Measurements on unstrained CrSi (cubic, P213) find a density of 5.43 g/cm³ (theoretical density). According to r2SCAN meta-GGA, monoclinic chromium monosilicide in P2$_1$/c (-3% uniaxial strain along [100]) has a cell length a of 4.336 Å, a unit-cell parameter b of 4.472 Å, a lattice parameter c of 5.336 Å, a crystal density of 5.752 g/cm3, an average nearest-neighbor distance of 2.347 Å and a shortest center-to-vertex distance in the Si coordination polyhedron of 2.347 Å.